When BaNi2Ge2 [Cmcm] is calculated with DFT (r2SCAN), the quadrupole coupling size (Ni) is 11.9 MHz, the highest NQR line (Ni) is 6.01 MHz, the field gradient Vzz (Ge) is 10.2 ×10²¹ V/m², the field gradient's asymmetry (Ge) is 0.42, the quadrupole coupling size (Ge) is 48.5 MHz and the highest NQR line (Ge) is 7.97 MHz.
We ran DFT (r2SCAN) on KCmO$_2$ [No. 166] and found that its quadrupole coupling size (O) is 0.119 MHz and its highest NQR line (O) is 0.036 MHz.